MoRu (#221) / HSE12 / calculated band gap 0.00 eV; vs experiment: Mo0.5Ru0.5 (alloy): band gap = 0 eV (a metal, no gap)
C<sub>3</sub>Mg<sub>2</sub> (#12), +3% biaxial strain in the (100) plane / hybrid DFT (HSE06) / calculated band gap 1.68 eV
In2YSi2 (I4/mmm), on the lattice of Mg2YSi2 / MS1 / calculated band gap 0.00 eV
Be<sub>2</sub>LiNaP<sub>2</sub> (#164) / r²SCAN+rVV10 / calculated band gap 1.82 eV